DFT results

compound; space group; functional; result
ErAsO₄; No. 141; r2SCAN; "first-neighbor distance r(As–O) 1.69 angstrom; first-neighbor distance r(Er–O) 2.27 angstrom"
In₂TaTi₅; No. 139; r2SCAN; "shear modulus μ 52.8 GPa; Young's modulus 137 GPa; Poisson's ratio (μ) 0.30; crystallographic density Dx 7.37 g/cm3; bulk modulus 112 GPa; universal anisotropy 1.5"